{"formula": "clean Mo(110) surface", "case": "reaction InCp → C5H4In* + H* (by C-H scission; InCp = (cyclopentadienyl)indium) at a full inhibitor layer of butanethiol (bound by BuSH → C4H9S* + ½ H2; 5.9 per nm²), 1.54 nm² cell, gas at 10 Pa", "xc": "transition-state theory on r2SCAN+rVV10", "remark": "not checked against measurements; from a constrained structure, not a true saddle; the inhibitors move aside, over an unknown barrier; the top may be a constrained point on the way into the layer; with estimated vibrations", "lg(A/s⁻¹) for the forward reaction of the adsorbed reactant, T = 250 °C": 12.1, "log10 of the surface reaction rate constant relative to the adsorbed state, k in s⁻¹, T = 250 °C": -17.2}
{"formula": "Si(100)-(2×1) with one Si–OH and one Si–H per dimer and all Si–OH sites along the same edge of the row", "case": "reaction O-[C3H9Si]* + MoCl5 → O-MoCl4* + [C3H9Si]Cl at a full inhibitor layer of (dimethylamino)trimethylsilane (bound by SiMe3(NMe2) + H* → SiC3H9* + C2H7N; 3.4 per nm²), 1.18 nm² cell, gas at 10 Pa", "xc": "transition-state theory on r2SCAN+rVV10", "remark": "not checked against measurements; an electron may have moved between the precursor and the surface; from a constrained structure, not a true saddle; with estimated vibrations", "lg(A/s⁻¹) for the forward reaction of the adsorbed reactant, T = 400 °C": 12.5, "log10 of the surface reaction rate constant relative to the adsorbed state, k in s⁻¹, T = 400 °C": -21.0}
{"formula": "clean Cu(111) surface", "case": "reaction [C6H6N]* + RuCpEt(CO)2 → Et* + [C6H6N]Ru(C5H5)(CO)2 (RuCpEt(CO)2 = dicarbonyl(cyclopentadienyl)(ethyl)ruthenium) at a full inhibitor layer of aniline (bound by aniline → C6H6N* + ½ H2; 5.4 per nm²), 1.48 nm² cell, gas at 10 Pa", "xc": "transition-state theory on r2SCAN+rVV10", "remark": "not checked against measurements; a surface atom is drawn up, over an unknown barrier; an inhibitor lifts off the surface, over an unknown barrier; from a constrained structure, not a true saddle; with estimated vibrations", "lg(A/s⁻¹) for the forward reaction of the adsorbed reactant, T = 250 °C": 12.2, "log10 of the surface reaction rate constant relative to the adsorbed state, k in s⁻¹, T = 250 °C": -23.2}
{"formula": "clean Ru(0001) surface", "case": "reaction Si(OH)(OtBu)3 → Si(OH)(OtBu)2* + OtBu* (Si(OH)(OtBu)3 = tris(tert-butoxy)(hydroxy)silane) at a full inhibitor layer of butanethiol (bound by BuSH → C4H9S* + ½ H2; 5.7 per nm²), 1.57 nm² cell, gas at 10 Pa", "xc": "transition-state theory on r2SCAN+rVV10", "remark": "not checked against measurements; a surface atom is drawn up, over an unknown barrier; from a constrained structure, not a true saddle; with estimated vibrations", "lg(A/s⁻¹) for the forward reaction of the adsorbed reactant, T = 250 °C": 11.7, "log10 of the surface reaction rate constant relative to the adsorbed state, k in s⁻¹, T = 250 °C": -60.2}
{"formula": "clean W(110) surface", "case": "reaction [C6H12BO2]* + HfCl4 → Cl* + [C6H12BO2]HfCl3* at a full inhibitor layer of pinacolborane (bound by HBpin → BC6H12O2* + ½ H2; 2.7 per nm²), 1.48 nm² cell, gas at 10 Pa", "xc": "transition-state theory on r2SCAN+rVV10", "remark": "not checked against measurements; from a constrained structure, not a true saddle; the top may be a constrained point on the way into the layer; with estimated vibrations", "lg(A/s⁻¹) for the forward reaction of the adsorbed reactant, T = 250 °C": 11.6, "log10 of the surface reaction rate constant relative to the adsorbed state, k in s⁻¹, T = 250 °C": -7.5}
{"formula": "TiN(111), with a full layer of O in the places of the next N, and H on one O in three, carrying the product of Ru(chd)(CO)3 → Ru(chd)(CO)2* + CO", "case": "reaction Ru(chd)(CO)2* + H2 → RuH(chd)(CO)2* + H* (with that H on an atom that held the fragment), 0.93 nm² cell, gas at 10 Pa", "xc": "transition-state theory on r2SCAN+rVV10", "remark": "not checked against measurements; with estimated vibrations", "lg(A/s⁻¹) for the forward reaction of the adsorbed reactant, T = 250 °C": 10.6, "log10 of the surface reaction rate constant relative to the adsorbed state, k in s⁻¹, T = 250 °C": 4.4}
{"formula": "amorphous MoO3 with 4.1 OH per nm² (a model of molybdenum's native oxide), carrying the product of Mo(cht)(CO)3 → Mo(cht)(CO)2* + CO", "case": "reaction Mo(cht)(CO)2* + H2 → MoH(cht)(CO)2* + H* (with that H on an atom that held the fragment), 1.46 nm² cell, gas at 10 Pa", "xc": "transition-state theory on r2SCAN+rVV10", "remark": "not checked against measurements; a higher saddle may lie on the way; a lower path may exist; a spin crossing wasn't calculated; one patch of a glass that a learned potential made; the adsorbed and transition states count from slightly different forms of the surface; the precursor's own reaction is doubtful; the reference surface relaxed to a lower form; the surface rearranged as it relaxed; with estimated vibrations", "lg(A/s⁻¹) for the forward reaction of the adsorbed reactant, T = 250 °C": 11.8, "log10 of the surface reaction rate constant relative to the adsorbed state, k in s⁻¹, T = 250 °C": -6.6}
{"formula": "Si₀.₅Ge₀.₅(100) with OH on each dimer's Si and H on its Ge, on alternate sides of the row", "case": "reaction O-[C3H9Si]* + MoO2Cl2 → O-MoOCl2(O[C3H9Si])* at a full inhibitor layer of (dimethylamino)trimethylsilane (bound by SiMe3(NMe2) + H* → SiC3H9* + C2H7N; 3.3 per nm²), less one molecule per cell,, 1.22 nm² cell, gas at 10 Pa", "xc": "transition-state theory on r2SCAN+rVV10", "remark": "not checked against measurements; one random arrangement of the alloy; with estimated vibrations", "lg(A/s⁻¹) for the forward reaction of the adsorbed reactant, T = 400 °C": 13.2, "log10 of the surface reaction rate constant relative to the adsorbed state, k in s⁻¹, T = 400 °C": -0.2}
{"formula": "amorphous HfO₂ film surface with an areal OH density of 6.7/nm²", "case": "reaction Hf(NMe2)4 → HfC8H24N4(H)* (in which the surface's O-H bond parts, with what it took from the surface in brackets; Hf(NMe2)4 = tetrakis(dimethylamido)hafnium) at a full inhibitor layer of imidazole (bound by imidazole + OH* → C3H3N2* + H2O; 3.3 per nm²), less one molecule per cell,, 1.19 nm² cell, gas at 10 Pa", "xc": "transition-state theory on r2SCAN+rVV10", "remark": "not checked against measurements; from a constrained structure, not a true saddle; one patch of a glass that a learned potential made; with estimated vibrations", "lg(A/s⁻¹) for the forward reaction of the adsorbed reactant, T = 250 °C": 9.9, "log10 of the surface reaction rate constant relative to the adsorbed state, k in s⁻¹, T = 250 °C": 12.9}
{"formula": "w-CoO(0001) with a bridging OH density of 5.7 × 10¹⁴ cm⁻² (Co native oxide model)", "case": "reaction O-H* + Ru(cymene)(chd) → O-Ru(cymene)(chd·H)* (Ru(cymene)(chd) = (1,3-cyclohexadiene)(p-cymene)ruthenium), 1.40 nm² cell, gas at 10 Pa", "xc": "transition-state theory on r2SCAN+rVV10", "remark": "this method missed its lab check on sticking probabilities; a lower path may exist", "lg(A/s⁻¹) for the forward reaction of the adsorbed reactant, T = 250 °C": 12.2, "log10 of the surface reaction rate constant relative to the adsorbed state, k in s⁻¹, T = 250 °C": 0.4}
{"formula": "amorphous SiO₂ film surface with an areal OH density of 4.1/nm²", "case": "reaction [C2H3O2]* + RuCpEt(CO)2 → [C2H3O2]Ru(C5H5)Et(CO)* + CO (RuCpEt(CO)2 = dicarbonyl(cyclopentadienyl)(ethyl)ruthenium) at a full inhibitor layer of acetic acid (bound by AcOH + OH* → C2H3O2* + H2O; 3.4 per nm²), less one molecule per cell,, 1.45 nm² cell, gas at 10 Pa", "xc": "transition-state theory on r2SCAN+rVV10", "remark": "not checked against measurements; an unconfirmed saddle; one patch of a glass that a learned potential made; the slab has a lower form; with estimated vibrations", "lg(A/s⁻¹) for the forward reaction of the adsorbed reactant, T = 250 °C": 12.9, "log10 of the surface reaction rate constant relative to the adsorbed state, k in s⁻¹, T = 250 °C": -11.0}
{"formula": "bare Co(0001)", "case": "reaction [C4H7O]* + Hf(NMe2)4 → NMe2* + [C4H7O]Hf(NMe2)3* (Hf(NMe2)4 = tetrakis(dimethylamido)hafnium) at a full inhibitor layer of butanal (bound by butanal → C4H7O* + ½ H2; 6.1 per nm²), less one molecule per cell,, 1.47 nm² cell, gas at 10 Pa", "xc": "transition-state theory on r2SCAN+rVV10", "remark": "not checked against measurements; from a constrained structure, not a true saddle; the reference layer relaxed to a lower form; with estimated vibrations", "lg(A/s⁻¹) for the forward reaction of the adsorbed reactant, T = 250 °C": 9.9, "log10 of the surface reaction rate constant relative to the adsorbed state, k in s⁻¹, T = 250 °C": -27.2}
{"formula": "a-Si₃N₄ with an areal density of 4.3 per nm² for NH₂ and 4.3 per nm² for NH", "case": "reaction Ru(acac)2(CO)2 → Ru(acac)2(CO)* + CO (Ru(acac)2(CO)2 = bis(acetylacetonato)dicarbonylruthenium), 2.33 nm² cell, gas at 10 Pa", "xc": "transition-state theory on r2SCAN+rVV10", "remark": "this method missed its lab check on sticking probabilities; its edge-sharing tetrahedra may be unusually reactive; one patch of a glass that a learned potential made; the saddle may be that of another motion; the slab has a lower form; with estimated vibrations", "lg(A/s⁻¹) for the forward reaction of the adsorbed reactant, T = 250 °C": 11.0, "log10 of the surface reaction rate constant relative to the adsorbed state, k in s⁻¹, T = 250 °C": -8.4}